Simulation summary

Formula; Symmetry; System; Functional; Remark; Result
Sn2Te5; C2/m; at 300 K; r²SCAN+rVV10; -; "median free path (heat carriers) 10 nm; median speed (heat carriers) 1.3 km/s; median lifetime (heat carriers) 8.9 ps"
Fe(PO4)F; C2/c, No. 15; at 600 K; r²SCAN+U; -; "median speed (heat carriers along the worst direction) 1.7 km/s; median lifetime (heat carriers along the worst direction) 1.1 ps"
Sc(NH3)Br3; P-1, No. 2; conduction-band electrons; r²SCAN + spin-orbit coupling; The electrons are so heavy that they may hop rather than move in bands, which the calculation assumes; "Seebeck coefficient at 300 K (doping 1e+18 per cm³) -697 μV/K; Seebeck coefficient at 300 K (doping 1e+19 per cm³) -499 μV/K; Seebeck coefficient at 300 K (doping 1e+20 per cm³) -301 μV/K; Seebeck coefficient at 300 K (doping 1e+21 per cm³) -109 μV/K"
Y2P4O13; C2221, No. 20; -; r2SCAN; -; "largest longitudinal e 0.00 C/m²; largest longitudinal d 0.1 pC/N; largest shear d 0.2 pC/N; size of hydrostatic d 0.0 pC/N; largest longitudinal g 0.9 mV m/N; largest thickness coupling k2 0.0 %"
CdV3O7; Pnma, No. 62; -; r²SCAN+U; -; magnetic moment 0.27 μB per atom
Sr2ZnSbN; P21/m, No. 11; -; r2SCAN; -; "Frohlich coupling (hole) 0.80; Frohlich coupling (electron) 1.1"
cubic perovskite KMgH3; -; conduction-band electrons; HSE06 + spin-orbit coupling; -; "Seebeck coefficient at 900 K (doping 1e+18 per cm³) -503 μV/K; Seebeck coefficient at 900 K (doping 1e+19 per cm³) -307 μV/K; Seebeck coefficient at 900 K (doping 1e+20 per cm³) -131 μV/K"
LaAgMgTe3; P21/m, No. 11; -; r²SCAN+rVV10; -; formation energy -1.13 eV per atom